## Al8Ni3Y3 in C2/m
r2SCAN meta-GGA results
states at the Fermi level: 0.40 per eV per atom